Computed values

formula  system  theory  height of the O atom above its initial position at 5.78 fs [angstrom]  height of the O atom above its initial position at 11.86 fs [angstrom]  height of the O atom above its initial position at 17.33 fs [angstrom]  height of the O atom above its initial position at 25.28 fs [angstrom]  height of the O atom above its initial position at 36.19 fs [angstrom]  height of the O atom above its initial position at 48.06 fs [angstrom]
bare Cu₂O(111) slab  recoil ejection of O from the surface, PKA: O with 4 O–Cu bonds to the surface, depth from topmost atom: 1.14 Å, E_PKA = 7.456 eV, direction: outward normal, cell: 1.24 nm², temperature: 0 K, one trajectory  r²SCAN molecular dynamics  0.54  1.08  1.52  2.05  2.57  3.01